Formula & System & Theory & Remark & Energy relative to AbbA BaCbA stacking [meV per unit cell] \\
\hline
AbbA AcBaC-stacked antiparallel heterobilayer of Bi$_2$Se$_3$ on InSe & atomic planes listed from the bottom, A/B/C for anions, layers strained to share one in-plane unit cell & HSE06-D3(BJ) on r²SCAN+rVV10 geometries & not checked against measurements; sensitive to the layer spacing, which this method didn't relax & 138.59 \\